DFT results

Within r2SCAN+D3(BJ), a nanosheet of HfSe₄W (Cm) (1 layer thick) is found to have an E_form of -0.79 eV atom⁻¹.